Simulation summary

free-standing (01-11) film of 6 cation layers cut from hexagonal (P-3m1) La2O3, Miller indices referred to a 3.9 × 3.9 × 6.1 Å cell, 2×1 surface cell, 3 H<sub>2</sub>O adsorbed per 55 Å² cell on each surface
functional: r2SCAN+rVV10
remark: not checked against measurements
mean bond length of H2O bound to 2 cations (at the surface): 2.89 Å
mean Bader charge of H2O bound to 2 cations (at the surface): -0.05 e